Task: estimate the hybrid DFT (HSE06) result for the complex formed by an Y-on-Al substitution and a B-on-Al substitution (YAl–BAl) in wurtzite AlN (q = +1, S = 1/2, approximate Cs symmetry).
Answer: sum of Al atomic spin populations 0.01 electrons, sum of B atomic spin populations 0.00 electrons, sum of N atomic spin populations 0.99 electrons and sum of Y atomic spin populations 0.00 electrons